When Ba2MnFeO6 in P4/mmm (+2% biaxial strain parallel to (001)) is calculated with r2SCAN, the density of states within about 0.2 eV of the Fermi energy is 0.120 states/eV per atom, the degree of spin polarisation around EF is 71.05 % and the maximum site-projected spin moment is 3.120 Bohr magnetons.
We ran LDA on YNi4B in P6/mmm and found that its density of states within about 0.4 eV of the Fermi energy is 0.543 states/eV per atom.